Calculations on BaZrP₂ (barium zirconium phosphide) (space group P4/nmm, no. 129) with r²SCAN yield an electronic DOS in a window of about ±0.2 eV centered on the Fermi energy of 0.082 states/eV per atom.